Simulation summary

scalar-relativistic r²SCAN predicts that a neutral Sr atom interacting with a neutral Hg atom in vacuum (lowest electronic state found, positive if the Hg end is positive) has a dipole moment (0.35 Å apart) of -2.05 D, a dipole moment (0.4 Å apart) of -4.21 D, a dipole moment (0.45 Å apart) of -1.70 D, a dipole moment (0.5 Å apart) of 0.15 D, a dipole moment (0.6 Å apart) of -2.96 D and a dipole moment (0.7 Å apart) of -6.87 D.